Formula; Symmetry; Case; Functional; Remark; Result
zinc-blende GaP; F-43m; interstitial Si; r2SCAN; "the guest may have taken a host atom's site; this charge state isn't settled"; net atomic charge of Si from Bader analysis, defect charge state +3 1.95 e
bare Mo(110) surface; -; (cyclopentadienyl)indium adsorbed, surface cell area 1.12 nm²; r2SCAN+rVV10; the adsorbed molecule has a nearly broken bond; "shortest adsorbate–surface In–Mo distance (In of the adsorbate, Mo of the surface) 2.80 Å; shortest adsorbate–surface C–Mo distance (C of the adsorbate, Mo of the surface) 2.32 Å; shortest adsorbate–surface H–Mo distance (H of the adsorbate, Mo of the surface) 2.01 Å; Δd_max(In–C)/d0 upon adsorption 48 %; net Bader charge on the adsorbed molecule -0.60 e"
gaseous OsH3⁺; -; triplet, cation of: osmium trihydride; ωB97M-V//ωB97X-D3(BJ); the singlet is spin-contaminated, so the true gap is probably about twice this; singlet–triplet electronic energy gap (ES − ET) 0.32 eV
4H-silicon carbide; -; platinum at the silicon position (Pt_Si), energetically preferred configuration in each charge state; r2SCAN; "the spin is unsure; not checked against measurements"; "ε(0/1-) − Ev 1.44 eV; pressure coefficient of ε(0/-1) − EV 6 meV/GPa; pressure derivative of the (0/-1) level depth below the conduction-band minimum -3 meV/GPa"
a-InGaZnO4 obtained at a quenching rate of 3 K ps⁻¹; -; "In atom (with a share of the trapped electrons; neighbours O at 2.21, 2.26, 2.39, 2.40 and 2.40 Å; nearest metal Ga at 3.07 Å; 1.78 Å from the defect) at an O vacancy (charge 0; the missing O was bonded to 3 In and 1 Zn; nearest metals Zn at 1.7 Å, In at 1.8 Å, In at 2.6 Å, In at 3.1 Å and In at 3.3 Å)"; r2SCAN; a learned potential made the glass; change in s-orbital occupation in the atomic sphere relative to the same atom in the defect-free structure 0.15
free-standing HfO2 slab (parent phase: polar orthorhombic Pca21, orientation: (111), cation layers: 5); -; polar axis: c, adsorbate: O as peroxide, atoms added per face per cell: 1, cell area: 45 Å²; r2SCAN+rVV10; not checked against measurements; "cation Bader charge averaged over cation layer 1 (layer 1 at the positive polar face) 2.65 e; cation Bader charge averaged over cation layer 2 (layer 1 at the positive polar face) 2.66 e; cation Bader charge averaged over cation layer 3 (layer 1 at the positive polar face) 2.67 e; cation Bader charge averaged over cation layer 4 (layer 1 at the positive polar face) 2.67 e; cation Bader charge averaged over cation layer 5 (layer 1 at the positive polar face) 2.65 e"
the aqueous oxidation of the Ga-P bond of Ga(OH)2(H2O)-PH2 (a cluster model of GaP) by H2O2; -; 3 further explicit waters, etchant at 1 mol/L, multistep oxidation; DLPNO-CCSD(T)/CBS//B3LYP-D4 plus ωB97M-V/SMD solvation; "this method missed its lab check; in ωB97M-V/SMD it lies below a neighboring minimum, so is no barrier from that side; includes the metal's uptake of water; the metal may hold too few waters"; TS3 free energy vs. free reactants (Ga-P bond rupture, 25 °C) -309.8 kJ/mol
bare Cu(111); -; "reaction SiMe3(NHSiMe3) → hmds* + H* (by N-H scission; SiMe3(NHSiMe3) = hexamethyldisilazane), 0.88 nm² cell, gas at 10 Pa"; transition-state theory on r2SCAN+rVV10; "this method missed its lab check on sticking probabilities; assumes that the H is carried off; crowded by its periodic images; with estimated vibrations"; "log10 of the net rate per site in s⁻¹ at 150 °C, for this reaction in the absence of competing ones -10.1; log10 of the net rate per site in s⁻¹ at 250 °C, for this reaction in the absence of competing ones -8.3; log10 of the net rate per site in s⁻¹ at 350 °C, for this reaction in the absence of competing ones -7.1; log10 of the net rate per site in s⁻¹ at 450 °C, for this reaction in the absence of competing ones -6.1"